{"formula": "Mn-Fe-Ga compound Mn2FeGa3", "sg": "P4/mmm, no. 123", "case": "(100) surface", "xc": "r2SCAN", "electron work function [eV]": 4.0}
{"formula": "niobium boride Nb3B2", "sg": "P4/mbm, no. 127", "case": "(310) surface", "xc": "r2SCAN", "electron work function [eV]": 4.1, "observed": "Nb3B2 (P4/mbm): work function 3.37 eV (298 K)"}